First-principles data

WRu3Si2 in P4/mmm, neutral N interstitial (N_i), simulation box of 24 atoms
functional: TASK
remark: doubtful
density of states within about 0.4 eV of the Fermi level: 0.333 states/eV per atom

Sr3LaFe4O12 in Im-3m, neutral Sr vacancy defect (Vac_Sr), simulation box of 40 atoms
functional: HSE06
density of states within about 0.4 eV of the Fermi level: 0.077 states/eV per atom
largest spin moment on one atom: 3.641 μB

Sb5Se8 in F-43m, Te substituting for Se (3-fold site), 1 in 32
functional: r²SCAN+SOC
remark: doubtful: the cells may differ in a second way, such as a distortion that only some of them made, so their differences needn't come from the stated change
density of states within about 0.4 eV of the Fermi level: 0.205 states/eV per atom

TiMoSeTe3 in P3m1, neutral Se vacancy defect (Vac_Se) (site 1 of 2), simulation box of 36 atoms
functional: r²SCAN+rVV10
density of states within about 0.4 eV of the Fermi level: 0.469 states/eV per atom